GaS in R-3m; r2SCAN+rVV10; heat of formation: -0.8 eV atom⁻¹ [measured: GaS (P63/mmc): formation enthalpy -50 kcal/mol (298 K)]
Al3ReO8 in Cmmm, No. 65; r2SCAN; heat of formation: -2.6 eV atom⁻¹